Formula & Space group & Method & Remark & ΔH$_f$ [eV per atom] \\
\hline
rhombohedral As$_2$Bi$_2$STe$_5$ & R3m & r2SCAN+rVV10 & - & -0.1 \\
trigonal Ag$_2$KNaSe$_2$ & P$\bar{3}$m1 & DFT-HSE06 & - & -0.8 \\
cubic La$_6$LuO$_2$Sc & Fm$\bar{3}$m & rMS-RPBEl & - & -1.1 \\
monoclinic AlInN$_3$Sc & C2/m & SCAN+rVV10 & doubtful: it includes the strain energy of another functional's geometry & -1.1 \\
La4SnPb3O4 & I4mm & MACE-MPA-0 (machine-learned potential) & - & -2.2 \\
tetragonal LaSiZn & I$\bar{4}$m2 & DFT-r2SCAN & - & -0.7 \\
orthorhombic GeK$_4$Sb$_4$Si & I222 & DFT-r2SCAN & - & -0.4 \\
hexagonal NbSe$_2$Te$_2$W & P$\bar{6}$m2 & rVV10 & - & -0.3 \\
trigonal C$_6$PbSi$_5$ & P31m & DFT (LDA) & doubtful: it includes the strain energy of another functional's geometry & 0.1 \\
triclinic Sb$_2$SeSi$_2$Te$_5$ & P1 & MACE-MPA-0+D3(BJ) (machine-learned potential) & - & -0.1 \\
monoclinic Ba$_2$O$_6$SrZn$_3$ & C2 & DFT-PBEsol & - & -2.1 \\
K2AgAs & Cmcm & SevenNet-0 (machine-learned potential) & - & -0.4 \\